DFT results

HSE run on Np in No. 129, (100)-oriented surface, 9.1 Å film finished: electron work function = 3.6 eV